First-principles data

When La3FeAl2O9 in P4/mmm (at 8 GPa) is calculated with DFT (LDA) (remark: doubtful: the k-mesh, or the interpolation on it, may be too coarse), the largest spin moment on one atom is 2.279 μB.
When Sn2AgCo in Pmn2_1 is calculated with AM05 (remark: doubtful: it includes the strain energy of another functional's geometry), the energy of formation is 0.07 eV per atom.
We ran DFT-PBEsol on Al7GaN8 in Pmm2 (+1.5% uniaxial strain along [001]) and found that its lattice constant a is 3.091 Å, its lattice constant b is 6.181 Å, its lattice constant c is 8.911 Å, its density is 3.616 g/cm³, its mean distance to the nearest neighbour is 1.899 Å and its shortest distance from Ga to its first shell of neighbours is 1.940 Å.
We ran PET-OMAD-S (machine-learned potential) on InGaAlP3 in P3m1 and found that its elastic constant C44 is 31.29 GPa.
Measurements on VC (Fm-3m) find a Poisson's ratio of 0.22 (298 K). We ran DFT-PBE on rock-salt VC and found that its elastic constant C44 is 196.6 GPa, its Poisson's ratio (Hill average) is 0.213, its longitudinal speed of sound in a polycrystal is 10.15 km/s, its transverse speed of sound in a polycrystal is 6.129 km/s and its elastic Debye temperature is 971.4 K.
When SnSiGeO6 in P1 (+0.8% biaxial strain in the (010) plane) is calculated with DFT-PBEsol, the mean electron mass is 0.47 electron masses.
When cuprite Cu2O (+1.5% biaxial strain in the (001) plane) is calculated with BLYP, the energy relative to the unstrained cell is 1.188 meV/atom and the mean in-plane stress, positive in tension is 0.898 GPa.
When NbZr3C4 in R-3m (+2% biaxial strain in the (0001) plane, other dimensions held) is calculated with DFT-r2SCAN, the mean distance to the nearest neighbour is 2.343 Å, the shortest distance from C to its first shell of neighbours is 2.306 Å and the longest distance from C to its first shell of neighbours is 2.383 Å.
When La2LuAlO6 in R3 is calculated with DFT-PBE, the density is 6.741 g/cm³, the mean distance to the nearest neighbour is 2.083 Å, the lattice constant a is 5.675 Å, the lattice constant c is 15.26 Å and the mean distance from the La site to its 6 nearest neighbours is 2.463 Å.
When YLuO3 in P3m1 is calculated with DFT-PBEsol, the hole mass (harmonic mean over directions) is 0.863 m_e.
When Ga2Al3P3As2 in R3m is calculated with PET-OMat-S (machine-learned potential), the lowest optical phonon at the zone centre (negative if imaginary) is 50.98 cm⁻¹.
We ran DFT (LDA) on CaSrRu2O6 in Amm2 and found that its density of states within about 0.2 eV of the Fermi level is 0.678 states/eV per atom and its largest spin moment on one atom is 0.000 μB.
When GeSi11 in P3m1 is calculated with DFT-HSE06, the calculated band gap is 1.12 eV.
We ran r2SCAN+rVV10 on Co2Ru2NbTa in Imm2 (remark: doubtful: it includes the strain energy of another functional's geometry) and found that its energy of formation is -0.05 eV per atom.
We ran CHGNet 0.3.0 (machine-learned potential) on Hg4S2TeSe in P-4m2 and found that its volume is 30.1 Å³ per atom.
When NbTaO5 in P2/m is calculated with DFT-PBEsol, the calculated band gap is 2.58 eV.